Calculated properties

- monoclinic NbV3O10 (Pm): DFT-LDA (remark: doubtful: it includes the strain energy of another functional's geometry) excess enthalpy over a mechanical mixture of P21/m V2O5 and P21/m Nb2O5 13.48 meV/atom